1. Ca2RuIrGe2 (Ibam): r2SCAN meta-GGA ε″ (interband, 3 eV) 12, ε″ (interband, 5 eV) 7.3